## Ag2HgSnTe4 (space group No. 121), Te_Ag^0, 32-atom host supercell, chemical potentials taken from the elemental phases
DFT-PBEsol results
remark: doubtful
formation energy: 1.14 eV

## Rb2Al2Se3S (space group P1)
LAK results
computed band gap: 3.52 eV

## TiAl3, (111) surface slab, around 11 angstroms thick, outermost aluminum swapped out for platinum
DFT-PBEsol results
density of states within about 0.2 eV of the Fermi level: 0.677 states/eV per atom

## Pt4Cu2InGa (space group No. 139)
DFT-r2SCAN results
volume: 14.8 Å³/atom

## Cu3Nb2O8 (space group P-1), (001) surface, 17.3 Å film
DFT-PBEsol results
remark: not the ground state
density of states within about 0.2 eV of the Fermi level: 0.205 states/eV per atom
spin polarisation near the Fermi level: 22.32 %
largest spin moment on one atom: 0.575 μB

## LuGe2TaO8 (space group No. 82), V_Ge^0 (site 2 of 2), 24-atom simulation cell
mTASK results
net spin moment of the cell: 4 μB
largest spin moment on one atom: 0.763 μB

## FeBi2F8 (space group C2/m), (010) surface, 7.3 Å film
HISS results
computed band gap: 4.07 eV

## Nb2WMoSe8 (space group No. 187), Ta_Nb, substitution level 1/6
GFN1-xTB (tight binding) results
remark: doubtful: it relaxed to a cell whose proportions differ from the given one's by over 8%
density of states within about 0.4 eV of the Fermi level: 0.572 states/eV per atom

## Y3Ag2Al7 (space group No. 12), Sn_Al (6-fold site), substitution level 1/21
DFT (LDA) results
density of states within about 0.4 eV of the Fermi level: 0.348 states/eV per atom

## Pb2HgO2Cl2 (space group No. 12), (110) facet, 7.3 Å thick film
SCAN+rVV10 results
electron affinity: 3.82 eV

## ZrPtGa (space group No. 194), V_Pt^0, 36-atom simulation cell
DFT-r2SCAN results
mean outward shift of the defect site's first shell of neighbours: -0.001 Å
largest shift of a host atom: 0.271 Å

## Au3Ga2Al (space group No. 59), (001) facet, 5.2 Å thick film
DFT-HSE06 results
computed band gap: 0.00 eV